DFT results

transition-state theory with Eckart tunneling on PW6B95-D3(BJ)//ωB97X-D3(BJ) predicts that the gas-phase silylation reaction MoO2F2 + SiH4 → MoO2(SiH3)F + HF (remark: not checked against measurements) has a log10 of the bimolecular rate constant in cm³/(molecule·s) at 100 °C (high-pressure limit) of -35.6, a log10 of the bimolecular rate constant in cm³/(molecule·s) at 200 °C (high-pressure limit) of -30.8, a log10 of the bimolecular rate constant in cm³/(molecule·s) at 300 °C (high-pressure limit) of -27.5 and a log10 of the bimolecular rate constant in cm³/(molecule·s) at 400 °C (high-pressure limit) of -25.2.